Simulation summary

Formula & Symmetry & Case & Method & Remark & Smallest eigenvalue of the on-site force-constant matrix of Ca [eV/Å²] & Intermediate principal value of the onsite force-constant tensor Φ_ii of the calcium atom [eV/Å²] & on-site force constant of Ca along the stiffest direction [eV/Å²] \\
\hline
3C-SiC & F-43m & Ca on Si's site, charge -1, 1 unpaired electron & HSE06 & from a small supercell, whose images affect the defect strongly & 14.3 & 15.6 & 17.1 \\